DFT results

Task: estimate the rev-vdW-DF2//r2SCAN+rVV10 result for the removal of one surface atom as SiBr2(g) on initially clean Si(100)-p(2×2) with buckled dimers after adsorption of 13.5 Br atoms per nm² (1.18 nm² surface cell) (remark: not checked against measurements; a rebuilt layer, which a real surface needn't reach; an upper bound).
Answer: energy cost of removal at the easiest site found, with any ligands abstracted from the surface 1.47 eV